DFT results

| Compound | Case | Theory | sum of N atomic spin populations [electrons] | sum of Si atomic spin populations [electrons] |
|---|---|---|---|---|
| β-silicon nitride | V_Si center, charge -3, spin 1/2, about Cs symmetry | hybrid DFT (HSE06) | 0.97 | 0.03 |